Pd7CuAs2 (I4/mmm) by r2SCAN => mean atomic volume 15.7 Å3/atom